First-principles data

Task: estimate the DFT-HSE06 result for a Zn_Sn center in Sr3In2Sn2 [Immm, no. 71] (1 out of 10).
Answer: density of states N(E) averaged over approximately E_F ± 0.4 eV 0.296 states/eV per atom

Q: What does EAM (force field) give for Co2Cu2Al [R-3m, no. 166]?
A: The volume is 12 Å³/atom.

Q: What does DFT-PBEsol give for CeCrS3 [Pnma, no. 62] (remark: doubtful)?
A: The magnetic moment per atom is 0.7 μ_B/atom.

Task: estimate the DFT-PBEsol result for a Mo_Ta center in Na2LiTaS4 [P-42m, no. 111] (1 out of 4).
Answer: substitution energy E_sub 2.3 eV

Q: What does HSE12s give for Ba4PtAg2(110) surface [C2/m, no. 12] (t_film = 13.5 Å)?
A: The density of states N(E) averaged over approximately E_F ± 0.2 eV is 0.562 states/eV per atom.

Task: estimate the DFT (LDA) result for Mo2Co2IrSi4 [Cm, no. 8] (remark: doubtful: it includes the strain energy of another functional's geometry).
Answer: alloy formation enthalpy from the Imm2 parent compounds Mo2Co3Si4 and Mo2Ir3Si4 26.38 meV/atom

Q: What does DFT-HSE06 give for a Ge_Cu center (site 2 of 2) in Cu3AsSe4 [I-42m, no. 121] (1 out of 12) (remark: doubtful: the run may have ended in a false, metastable or unconverged electronic or spin state)?
A: The density of states N(E) averaged over approximately E_F ± 0.4 eV is 0.252 states/eV per atom.

Task: estimate the DFT (LDA) result for a Pb_Ge center (site 4 of 12) in ordered Ge0.75Si0.25 [R3m, no. 160] (1 out of 36).
Answer: theoretical largest E_g near the Fermi energy 0.255 eV and theoretical highest occupied to lowest unoccupied eigenvalue gap 0.255 eV